Relaxed structures from a DFT study of one Re atom on free-standing monolayer 1H-WSe2 with two neighbouring Se vacancies in the upper face

They can include metastable forms and reference structures, such as a clean host or a free molecule. Learned potentials proposed many of the starting structures, and made any amorphous part.

A slab (ReSe52W27, net moment 3 μB), relaxed in r2SCAN+rVV10:
80
Lattice="14.8463 8.5715 0 -14.8463 8.5715 0 0 0 17" pbc="T T F"
Se -0.837 1.646 6.528
Se -2.49 4.597 6.716
Se 0.888 4.342 6.92
Se -10.573 7.068 6.885
Se -2.601 15.603 6.857
Se 2.42 1.445 6.965
Se -5.746 4.263 6.99
Se 8.955 7.041 7.005
Se -7.37 7.143 7.036
Se -4.133 7.258 7.007
Se -0.774 7.28 6.972
Se 10.769 9.935 6.957
Se 0.888 10.025 7.05
Se -0.776 12.847 7.006
Se 2.54 12.813 6.982
Se 5.84 12.796 7.041
Se 4.141 4.213 7.107
Se 2.523 7.127 7.069
Se 5.768 7.089 7.131
Se 7.476 9.946 7.066
Se -9.099 10.005 7.087
Se -5.792 10.041 7.093
Se 4.182 9.957 7.078
Se -2.46 10.061 7.054
Se -7.456 12.819 7.129
Se -4.133 12.849 7.096
Se 0.821 15.722 7.052
W -2.321 2.775 8.33
W 13.011 8.868 8.361
W 0.557 2.402 8.482
W -0.808 5.315 8.545
W -12.222 8.028 8.496
W -4.088 5.299 8.6
W 10.609 7.866 8.648
W 0.897 13.803 8.624
W -7.358 5.22 8.684
W 2.462 5.186 8.707
W -9.052 8.064 8.687
W -5.761 8.121 8.723
W -2.446 8.139 8.679
W 0.863 8.115 8.7
W -10.823 10.846 8.717
W 5.839 10.909 8.732
W 9.178 10.93 8.651
W -0.771 10.974 8.71
W 2.537 10.955 8.715
W -2.392 13.81 8.683
W 4.162 13.801 8.65
W 5.752 5.184 8.803
W 4.133 8.073 8.769
W 7.453 8.053 8.764
W -7.454 10.927 8.785
W -4.111 10.963 8.752
W -5.795 13.793 8.773
Re 0.203 16.326 9.342
Se 11.143 9.966 10.082
Se -2.4 4.344 10.239
Se 1.754 1.055 10.338
Se 0.697 4.184 10.252
Se -5.664 4.261 10.312
Se -10.752 7.125 10.305
Se -4.085 7.146 10.336
Se -0.8 7.14 10.313
Se 2.506 12.924 10.345
Se 5.818 12.856 10.342
Se -2.252 15.758 10.346
Se 4.035 4.167 10.408
Se -7.402 7.114 10.367
Se 2.454 7.09 10.393
Se 5.773 7.121 10.44
Se -9.159 9.925 10.4
Se -5.762 9.994 10.424
Se -2.422 10.014 10.38
Se 0.877 10.013 10.377
Se 4.17 10.003 10.411
Se 7.558 10.005 10.379
Se -4.052 12.885 10.39
Se -0.727 12.911 10.359
Se 9.079 7.107 10.472
Se -7.434 12.816 10.461
